Simulation summary

With PBEsol, we obtain for CoRuAu2 (space group I-4m2) an E_form of 0.39 eV/atom.